Computed values

In5NP3As (R3m) / PBEsol / bulk modulus 69 GPa
half-Heusler NbIrSn / MACE-MPA-0 (machine-learned potential) / bulk modulus 162 GPa
Zn5S4Te (#160) / SevenNet-0+D3(BJ) (machine-learned potential) / bulk modulus 68 GPa
YHf2Al6 (#191) / MACE-MPA-0 (machine-learned potential) / bulk modulus 99 GPa
MgThBr6 (#162) / HSE06+D3(BJ) / bulk modulus 14 GPa
InSiS3 (#12) / PET-MAD-S 1.6+D3(BJ) (machine-learned potential) / bulk modulus 36 GPa
HfPb2GeO8 (#35) / PET-OMAD-S (machine-learned potential) / bulk modulus 171 GPa
NiCo2Ga3 (#123) / PET-OMat-S (machine-learned potential) / bulk modulus 164 GPa